According to HSE06, TiCu3AgS4 (space group P-43m) has a formation enthalpy of -0.74 eV per atom.